According to PBE+D3(BJ), a sheet of YTaSe6 in Pm (1 layer) (remark: doubtful) has an energy of cleavage of 0.47 J/m^2.